Relaxed structures from a DFT study of Ca on Ga's site at the threading edge (a-type) dislocation in GaN (P63mc)

They can include metastable forms and reference structures, such as a clean host or a free molecule. Learned potentials proposed many of the starting structures, and made any amorphous part.

The defect in the dipole's cell (CaGa339N340, charge -1), relaxed in r2SCAN:
680
Lattice="27.1075 0 -0.0001 1.6682 27.6389 -0.0003 0 0 10.3674" pbc="T T T"
Ga 19.451 0.191 0.003
Ga 22.807 0.196 0.001
Ga 16.057 0.344 0.004
Ga 26.214 0.362 0.004
Ga 2.516 0.543 0.003
Ga 12.667 0.527 0.002
Ga 5.915 0.697 0.002
Ga 9.279 0.693 0.002
Ga 21.135 2.9 0
Ga 24.458 2.949 0
Ga 17.82 2.95 0
Ga 0.724 3.097 0.001
Ga 14.463 3.099 -0.001
Ga 4.142 3.292 0.001
Ga 11.06 3.302 -0.001
Ga 7.605 3.466 0.002
Ga 27.405 8.528 0
Ga 3.327 8.74 -0.001
Ga 25.658 16.913 -0.001
Ga 4.554 17.35 0
Ga 7.637 17.417 0
Ga 10.721 17.38 0
Ga 24.048 19.578 0.014
Ga 26.965 19.885 0.002
Ga 2.929 20.062 0.002
Ga 12.334 20.111 0
Ga 6.057 20.158 0.002
Ga 9.202 20.175 0.001
Ga 24.891 22.485 0.028
Ga 28.18 22.696 0.01
Ga 4.351 22.843 0.001
Ga 7.609 22.91 0
Ga 10.857 22.893 -0.001
Ga 22.806 25.048 0.013
Ga 19.305 25.246 0.01
Ga 26.268 25.26 0.01
Ga 2.566 25.446 0.003
Ga 15.926 25.402 0.001
Ga 5.93 25.588 0.001
Ga 9.254 25.632 0.001
Ga 12.573 25.565 0
Ga 21.283 19.235 0.093
Ga 20.448 22.561 0.066
N 18.031 8.444 1.947
N 21.16 8.383 1.947
N 24.297 8.413 1.947
N 27.409 8.538 1.947
N 14.941 8.59 1.947
N 3.335 8.759 1.94
N 11.927 8.806 1.937
N 6.156 9.165 1.892
N 9.113 9.195 1.889
N 19.64 11.191 1.937
N 22.705 11.166 1.937
N 16.608 11.339 1.94
N 25.759 11.265 1.938
N 1.653 11.483 1.939
N 13.618 11.552 1.938
N 4.584 11.795 1.925
N 10.687 11.832 1.924
N 7.632 11.934 1.92
N 21.178 13.929 1.923
N 24.21 13.979 1.925
N 18.175 14.08 1.93
N 27.197 14.207 1.935
N 15.199 14.311 1.937
N 3.054 14.483 1.935
N 12.223 14.534 1.935
N 6.095 14.641 1.934
N 9.177 14.656 1.934
N 22.686 16.65 1.899
N 19.72 16.791 1.912
N 25.658 16.906 1.931
N 16.771 17.067 1.932
N 1.511 17.196 1.937
N 13.775 17.266 1.938
N 4.551 17.361 1.94
N 7.637 17.425 1.941
N 10.726 17.392 1.941
N 21.286 19.526 1.897
N 24.073 19.538 1.89
N 18.424 19.811 1.923
N 26.987 19.905 1.937
N 15.411 19.992 1.938
N 2.94 20.066 1.944
N 12.328 20.117 1.945
N 6.06 20.159 1.947
N 9.201 20.176 1.947
N 20.589 22.466 1.916
N 24.954 22.529 1.935
N 19.449 0.164 1.971
N 22.801 0.171 1.969
N 16.057 0.315 1.969
N 26.22 0.339 1.966
N 2.518 0.513 1.967
N 12.668 0.499 1.967
N 5.916 0.677 1.972
N 9.278 0.674 1.972
N 17.819 2.929 1.964
N 21.133 2.883 1.963
N 24.455 2.927 1.964
N 0.728 3.071 1.965
N 14.461 3.074 1.965
N 4.144 3.261 1.97
N 11.06 3.272 1.97
N 7.605 3.457 1.984
N 19.518 5.631 1.958
N 22.773 5.623 1.958
N 16.254 5.717 1.96
N 26.049 5.694 1.96
N 2.271 5.852 1.964
N 12.943 5.882 1.964
N 5.687 6.123 1.976
N 9.535 6.156 1.974
N 17.367 22.607 1.956
N 28.196 22.683 1.963
N 4.358 22.83 1.956
N 14.101 22.784 1.954
N 7.611 22.899 1.956
N 10.854 22.883 1.956
N 22.786 25.002 1.981
N 19.306 25.21 1.975
N 26.294 25.261 1.97
N 2.575 25.422 1.963
N 15.923 25.377 1.963
N 12.571 25.546 1.963
N 5.932 25.567 1.963
N 9.253 25.615 1.964
Ca 22.806 21.457 2.315
Ga 22.709 18.459 2.544
Ga 19.47 2.015 2.594
Ga 22.797 2.021 2.593
Ga 16.109 2.151 2.596
Ga 26.175 2.168 2.596
Ga 2.471 2.347 2.598
Ga 12.723 2.338 2.597
Ga 5.901 2.531 2.601
Ga 9.304 2.532 2.6
Ga 21.143 4.724 2.593
Ga 17.868 4.771 2.592
Ga 24.424 4.767 2.593
Ga 0.641 4.901 2.595
Ga 14.559 4.909 2.593
Ga 4.033 5.093 2.6
Ga 11.178 5.109 2.597
Ga 7.598 5.32 2.637
Ga 19.578 7.471 2.593
Ga 22.738 7.462 2.593
Ga 25.894 7.531 2.594
Ga 16.436 7.555 2.593
Ga 1.906 7.673 2.596
Ga 13.341 7.705 2.594
Ga 4.93 7.884 2.597
Ga 10.338 7.913 2.594
Ga 21.167 10.218 2.59
Ga 24.261 10.249 2.591
Ga 18.083 10.281 2.591
Ga 15.044 10.432 2.591
Ga 27.325 10.376 2.593
Ga 3.223 10.598 2.591
Ga 12.053 10.646 2.588
Ga 6.14 10.958 2.59
Ga 9.138 10.981 2.588
Ga 19.641 13.018 2.585
Ga 22.709 12.992 2.584
Ga 25.763 13.097 2.587
Ga 16.623 13.178 2.587
Ga 1.649 13.324 2.589
Ga 13.642 13.397 2.587
Ga 4.613 13.608 2.591
Ga 10.67 13.643 2.591
Ga 7.639 13.733 2.591
Ga 21.175 15.741 2.575
Ga 24.236 15.799 2.574
Ga 18.174 15.912 2.578
Ga 27.209 16.046 2.587
Ga 15.214 16.157 2.585
Ga 3.07 16.313 2.59
Ga 12.219 16.362 2.59
Ga 6.106 16.46 2.592
Ga 9.174 16.475 2.592
Ga 19.787 18.627 2.556
Ga 25.586 18.758 2.581
Ga 16.864 18.915 2.582
Ga 1.444 19.037 2.588
Ga 13.837 19.102 2.588
Ga 4.517 19.191 2.592
Ga 10.751 19.221 2.591
Ga 7.633 19.253 2.592
Ga 18.976 21.594 2.598
Ga 26.562 21.713 2.577
Ga 15.689 21.812 2.586
Ga 2.751 21.89 2.587
Ga 12.452 21.947 2.587
Ga 5.997 21.989 2.589
Ga 9.227 22.007 2.59
Ga 20.965 24.225 2.603
Ga 24.643 24.275 2.589
Ga 17.568 24.431 2.587
Ga 28.025 24.503 2.585
Ga 14.209 24.615 2.588
Ga 4.282 24.659 2.59
Ga 7.6 24.734 2.591
Ga 10.896 24.719 2.59
Ga 22.794 26.888 2.589
Ga 19.386 27.034 2.602
Ga 26.218 27.075 2.597
Ga 2.517 27.249 2.594
Ga 15.993 27.211 2.594
Ga 5.912 27.406 2.594
Ga 12.609 27.388 2.593
Ga 9.263 27.46 2.594
Ga 7.643 8.449 2.719
N 16.444 7.55 4.538
N 19.58 7.47 4.54
N 22.737 7.464 4.54
N 25.889 7.531 4.539
N 1.889 7.665 4.535
N 13.362 7.689 4.533
N 4.898 7.861 4.526
N 10.376 7.885 4.522
N 7.647 8.156 4.513
N 21.166 10.207 4.532
N 24.265 10.238 4.532
N 18.078 10.266 4.533
N 15.037 10.41 4.533
N 27.333 10.361 4.533
N 3.232 10.581 4.53
N 12.046 10.624 4.529
N 6.156 10.914 4.508
N 9.124 10.939 4.505
N 19.632 12.998 4.523
N 22.713 12.974 4.521
N 16.604 13.15 4.526
N 25.777 13.079 4.525
N 1.661 13.309 4.53
N 13.625 13.372 4.53
N 4.628 13.584 4.524
N 10.655 13.618 4.523
N 7.64 13.71 4.52
N 21.171 15.714 4.505
N 24.243 15.777 4.505
N 18.146 15.872 4.513
N 27.201 16.046 4.528
N 15.198 16.129 4.529
N 3.077 16.294 4.531
N 12.206 16.342 4.531
N 6.11 16.445 4.53
N 9.168 16.46 4.53
N 22.678 18.423 4.463
N 19.73 18.544 4.474
N 25.519 18.786 4.526
N 16.858 18.883 4.524
N 1.425 19.022 4.534
N 13.835 19.086 4.535
N 4.511 19.182 4.538
N 7.63 19.247 4.539
N 10.748 19.213 4.538
N 15.717 21.812 4.55
N 2.733 21.897 4.549
N 5.992 21.996 4.548
N 9.228 22.013 4.547
N 12.461 21.951 4.547
N 19.466 2.041 4.558
N 22.803 2.054 4.558
N 16.113 2.167 4.558
N 26.176 2.198 4.557
N 2.472 2.381 4.561
N 12.723 2.365 4.561
N 5.904 2.556 4.57
N 9.303 2.553 4.57
N 21.143 4.74 4.551
N 17.869 4.786 4.551
N 24.425 4.788 4.551
N 0.637 4.924 4.553
N 14.566 4.924 4.553
N 4.03 5.121 4.562
N 11.184 5.131 4.561
N 7.604 5.33 4.595
N 19.045 21.557 4.555
N 26.521 21.72 4.558
N 21.07 24.208 4.573
N 24.589 24.341 4.566
N 17.593 24.448 4.554
N 28.018 24.536 4.553
N 14.216 24.634 4.553
N 4.281 24.683 4.554
N 10.898 24.736 4.553
N 7.602 24.752 4.553
N 22.797 26.944 4.562
N 19.403 27.029 4.568
N 26.214 27.103 4.563
N 15.996 27.234 4.559
N 2.519 27.283 4.558
N 5.916 27.434 4.56
N 12.608 27.412 4.56
N 9.264 27.482 4.56
N 23.022 21.475 4.765
Ga 19.451 0.186 5.186
Ga 22.809 0.202 5.186
Ga 16.072 0.319 5.187
Ga 26.213 0.36 5.188
Ga 2.515 0.541 5.186
Ga 12.673 0.52 5.185
Ga 5.915 0.696 5.186
Ga 9.281 0.691 5.186
Ga 17.82 2.947 5.184
Ga 21.134 2.899 5.183
Ga 24.458 2.951 5.184
Ga 0.724 3.097 5.185
Ga 14.467 3.091 5.183
Ga 4.142 3.292 5.185
Ga 11.062 3.299 5.183
Ga 7.605 3.465 5.186
Ga 19.521 5.638 5.181
Ga 22.772 5.632 5.181
Ga 16.26 5.724 5.179
Ga 26.045 5.707 5.18
Ga 2.262 5.865 5.177
Ga 12.953 5.888 5.174
Ga 5.687 6.148 5.173
Ga 9.532 6.182 5.17
Ga 18.034 8.436 5.182
Ga 21.161 8.38 5.182
Ga 24.296 8.411 5.182
Ga 27.404 8.531 5.183
Ga 14.947 8.573 5.182
Ga 3.326 8.743 5.183
Ga 11.938 8.782 5.181
Ga 6.19 9.111 5.163
Ga 9.086 9.139 5.16
Ga 19.637 11.18 5.181
Ga 22.709 11.159 5.18
Ga 16.6 11.319 5.181
Ga 25.766 11.258 5.181
Ga 1.659 11.472 5.181
Ga 13.61 11.53 5.179
Ga 4.604 11.77 5.178
Ga 10.669 11.805 5.177
Ga 7.633 11.911 5.176
Ga 21.179 13.917 5.176
Ga 24.22 13.976 5.176
Ga 18.161 14.054 5.177
Ga 27.2 14.211 5.177
Ga 15.186 14.288 5.178
Ga 3.067 14.467 5.181
Ga 12.208 14.513 5.181
Ga 6.101 14.627 5.182
Ga 9.171 14.642 5.181
Ga 19.702 16.741 5.171
Ga 22.698 16.65 5.165
Ga 16.764 17.046 5.175
Ga 25.623 16.952 5.165
Ga 1.504 17.188 5.181
Ga 13.769 17.249 5.181
Ga 4.548 17.352 5.184
Ga 7.634 17.417 5.184
Ga 10.72 17.381 5.184
Ga 23.911 19.713 5.152
Ga 18.453 19.786 5.17
Ga 26.919 19.902 5.175
Ga 15.431 19.979 5.179
Ga 2.908 20.062 5.183
Ga 12.335 20.112 5.184
Ga 6.048 20.158 5.185
Ga 9.2 20.175 5.185
Ga 24.697 22.483 5.177
Ga 17.465 22.6 5.179
Ga 28.128 22.694 5.17
Ga 4.334 22.841 5.182
Ga 14.13 22.79 5.181
Ga 7.605 22.909 5.183
Ga 10.861 22.892 5.183
Ga 22.81 25.072 5.184
Ga 19.364 25.156 5.196
Ga 26.263 25.251 5.187
Ga 2.561 25.441 5.185
Ga 15.946 25.385 5.184
Ga 5.927 25.585 5.185
Ga 9.254 25.63 5.185
Ga 12.579 25.561 5.183
Ga 21.243 19.251 5.296
Ga 21.088 22.341 5.318
N 17.819 2.929 7.148
N 21.134 2.882 7.147
N 24.456 2.926 7.148
N 0.726 3.067 7.149
N 14.462 3.073 7.148
N 19.519 5.631 7.141
N 22.773 5.623 7.141
N 16.254 5.717 7.144
N 26.049 5.694 7.144
N 2.27 5.851 7.148
N 12.944 5.882 7.147
N 18.032 8.444 7.131
N 21.16 8.383 7.131
N 24.297 8.414 7.131
N 27.408 8.539 7.13
N 14.941 8.589 7.13
N 3.334 8.76 7.123
N 11.927 8.806 7.121
N 6.156 9.166 7.076
N 9.113 9.195 7.072
N 19.641 11.192 7.121
N 22.706 11.167 7.12
N 16.607 11.337 7.123
N 25.758 11.268 7.121
N 1.651 11.487 7.122
N 13.618 11.552 7.122
N 4.583 11.796 7.109
N 10.686 11.832 7.107
N 7.632 11.934 7.103
N 21.181 13.933 7.107
N 24.209 13.985 7.108
N 18.172 14.074 7.113
N 27.191 14.216 7.117
N 15.198 14.31 7.121
N 3.052 14.484 7.119
N 12.222 14.534 7.119
N 6.094 14.641 7.117
N 9.176 14.656 7.117
N 22.694 16.669 7.082
N 19.711 16.776 7.097
N 25.64 16.927 7.1
N 16.77 17.067 7.117
N 1.505 17.198 7.121
N 13.774 17.267 7.122
N 4.548 17.362 7.124
N 7.635 17.425 7.125
N 10.725 17.392 7.124
N 21.255 19.496 7.095
N 24.047 19.613 7.088
N 18.42 19.808 7.105
N 26.98 19.904 7.113
N 15.409 19.991 7.121
N 2.935 20.068 7.126
N 12.327 20.117 7.128
N 6.058 20.159 7.13
N 9.2 20.176 7.13
N 17.392 22.605 7.135
N 28.194 22.693 7.127
N 4.356 22.831 7.137
N 14.108 22.783 7.137
N 7.61 22.899 7.139
N 10.856 22.883 7.139
N 2.572 25.419 7.146
N 15.929 25.373 7.147
N 12.573 25.545 7.146
N 5.931 25.567 7.146
N 9.253 25.614 7.147
N 19.451 0.167 7.154
N 22.803 0.172 7.155
N 16.06 0.311 7.151
N 26.214 0.329 7.15
N 2.517 0.511 7.15
N 12.669 0.497 7.151
N 5.916 0.676 7.155
N 9.279 0.674 7.155
N 4.143 3.26 7.154
N 11.06 3.271 7.153
N 7.605 3.457 7.167
N 5.687 6.123 7.16
N 9.535 6.156 7.158
N 20.716 22.416 7.174
N 24.889 22.489 7.151
N 22.796 25.025 7.164
N 19.321 25.192 7.156
N 26.274 25.229 7.152
Ga 22.666 18.474 7.733
Ga 19.765 18.611 7.744
Ga 19.034 21.6 7.694
Ga 19.469 2.016 7.777
Ga 22.798 2.021 7.777
Ga 16.11 2.148 7.776
Ga 26.173 2.162 7.779
Ga 2.47 2.346 7.781
Ga 12.723 2.337 7.779
Ga 5.901 2.531 7.784
Ga 9.304 2.532 7.783
Ga 21.143 4.724 7.776
Ga 17.867 4.771 7.776
Ga 24.425 4.766 7.777
Ga 0.64 4.899 7.778
Ga 14.559 4.909 7.776
Ga 4.032 5.093 7.784
Ga 11.178 5.109 7.781
Ga 7.598 5.319 7.82
Ga 19.578 7.471 7.776
Ga 22.738 7.462 7.776
Ga 25.894 7.531 7.777
Ga 16.436 7.556 7.777
Ga 1.906 7.673 7.779
Ga 13.341 7.704 7.778
Ga 4.929 7.885 7.78
Ga 10.338 7.913 7.778
Ga 21.168 10.218 7.774
Ga 24.261 10.25 7.775
Ga 18.084 10.281 7.775
Ga 15.043 10.431 7.775
Ga 27.324 10.378 7.776
Ga 3.221 10.6 7.774
Ga 12.053 10.646 7.772
Ga 6.139 10.959 7.774
Ga 9.137 10.982 7.772
Ga 19.643 13.02 7.769
Ga 22.709 12.993 7.768
Ga 25.761 13.099 7.77
Ga 16.621 13.175 7.771
Ga 1.645 13.328 7.771
Ga 13.641 13.397 7.771
Ga 4.611 13.609 7.775
Ga 10.67 13.643 7.774
Ga 7.638 13.733 7.775
Ga 21.179 15.747 7.755
Ga 24.232 15.802 7.76
Ga 18.167 15.904 7.762
Ga 27.199 16.054 7.766
Ga 15.212 16.157 7.768
Ga 3.067 16.313 7.775
Ga 12.218 16.362 7.774
Ga 6.104 16.46 7.776
Ga 9.172 16.475 7.776
Ga 25.597 18.749 7.757
Ga 16.863 18.918 7.763
Ga 1.446 19.035 7.773
Ga 13.837 19.103 7.771
Ga 4.516 19.191 7.775
Ga 10.75 19.222 7.774
Ga 7.632 19.253 7.775
Ga 26.638 21.709 7.764
Ga 15.704 21.813 7.752
Ga 2.757 21.891 7.768
Ga 12.456 21.947 7.768
Ga 5.998 21.989 7.772
Ga 9.227 22.008 7.772
Ga 20.997 24.191 7.762
Ga 24.6 24.3 7.787
Ga 17.58 24.428 7.761
Ga 28.026 24.507 7.776
Ga 14.212 24.614 7.769
Ga 4.282 24.66 7.774
Ga 7.6 24.734 7.774
Ga 10.897 24.719 7.773
Ga 22.791 26.896 7.778
Ga 19.39 27.023 7.768
Ga 26.212 27.061 7.777
Ga 2.517 27.248 7.778
Ga 15.995 27.209 7.774
Ga 5.912 27.406 7.778
Ga 12.61 27.388 7.776
Ga 9.263 27.459 7.777
Ga 7.643 8.449 7.903
Ga 23.594 21.275 7.904
N 22.713 18.405 9.64
N 19.468 2.044 9.742
N 22.801 2.05 9.742
N 16.108 2.182 9.74
N 26.176 2.199 9.74
N 2.473 2.382 9.744
N 12.72 2.37 9.744
N 21.144 4.74 9.734
N 17.869 4.789 9.735
N 24.424 4.786 9.735
N 0.637 4.924 9.736
N 14.565 4.929 9.736
N 4.03 5.121 9.746
N 11.183 5.134 9.745
N 19.58 7.471 9.724
N 22.737 7.463 9.724
N 25.889 7.53 9.722
N 16.445 7.551 9.722
N 1.89 7.664 9.718
N 13.362 7.692 9.717
N 4.899 7.86 9.709
N 10.376 7.886 9.706
N 7.648 8.155 9.696
N 21.166 10.207 9.716
N 24.265 10.237 9.716
N 18.078 10.267 9.716
N 15.037 10.411 9.716
N 27.334 10.358 9.716
N 3.235 10.577 9.713
N 12.046 10.625 9.712
N 6.157 10.913 9.691
N 9.125 10.939 9.689
N 19.632 12.999 9.706
N 22.714 12.973 9.705
N 25.781 13.073 9.707
N 16.605 13.152 9.711
N 1.67 13.3 9.712
N 13.626 13.372 9.714
N 4.632 13.581 9.707
N 10.656 13.618 9.707
N 7.642 13.71 9.703
N 21.173 15.715 9.686
N 24.256 15.768 9.69
N 18.149 15.877 9.698
N 27.225 16.021 9.705
N 15.199 16.131 9.712
N 3.088 16.288 9.713
N 12.206 16.341 9.714
N 6.115 16.443 9.713
N 9.17 16.459 9.714
N 19.739 18.562 9.671
N 25.616 18.716 9.681
N 16.86 18.89 9.708
N 1.461 19.012 9.716
N 13.833 19.085 9.718
N 4.525 19.18 9.72
N 7.635 19.245 9.722
N 10.749 19.211 9.721
N 18.937 21.59 9.694
N 26.636 21.706 9.719
N 15.684 21.812 9.723
N 2.764 21.897 9.729
N 6.002 21.996 9.73
N 9.229 22.013 9.73
N 12.452 21.95 9.729
N 20.99 24.273 9.74
N 24.598 24.338 9.745
N 17.568 24.464 9.739
N 28.027 24.536 9.741
N 14.207 24.637 9.736
N 4.286 24.685 9.737
N 10.896 24.737 9.736
N 7.603 24.753 9.737
N 19.385 27.073 9.739
N 26.216 27.104 9.741
N 15.989 27.246 9.741
N 2.521 27.286 9.741
N 5.917 27.436 9.743
N 12.605 27.415 9.743
N 9.264 27.483 9.744
N 5.904 2.557 9.754
N 9.302 2.555 9.753
N 7.603 5.33 9.779
N 23.445 21.329 9.78
N 22.79 26.929 9.753
Ga 6.191 9.11 10.347
Ga 9.087 9.139 10.344
Ga 19.521 5.639 10.365
Ga 22.772 5.632 10.365
Ga 16.26 5.725 10.363
Ga 26.045 5.706 10.364
Ga 2.262 5.864 10.36
Ga 12.951 5.891 10.358
Ga 5.687 6.147 10.357
Ga 9.531 6.184 10.354
Ga 18.034 8.437 10.366
Ga 21.161 8.38 10.366
Ga 24.296 8.41 10.366
Ga 14.947 8.574 10.366
Ga 11.938 8.784 10.365
Ga 19.637 11.181 10.364
Ga 22.709 11.158 10.364
Ga 16.6 11.32 10.365
Ga 25.768 11.254 10.365
Ga 1.663 11.466 10.364
Ga 13.611 11.531 10.363
Ga 4.605 11.768 10.361
Ga 10.669 11.805 10.36
Ga 7.634 11.91 10.359
Ga 21.179 13.917 10.359
Ga 24.224 13.967 10.361
Ga 18.162 14.056 10.361
Ga 27.21 14.196 10.362
Ga 15.186 14.289 10.361
Ga 3.071 14.463 10.365
Ga 12.208 14.513 10.365
Ga 6.103 14.626 10.365
Ga 9.172 14.642 10.365
Ga 22.708 16.634 10.352
Ga 19.707 16.744 10.356
Ga 16.765 17.048 10.359
Ga 1.516 17.179 10.365
Ga 13.769 17.248 10.365
Ga 18.447 19.785 10.365
Ga 15.424 19.977 10.365
Ga 17.361 22.623 10.366
Ga 14.108 22.794 10.365
